Calculations on Nb2ZrO6 [Immm] ((001) biaxial strain, ε = -2.25%) with DFT (PBE) (remark: doubtful) yield a total energy per atom referenced to zero strain of 13.11 meV atom⁻¹.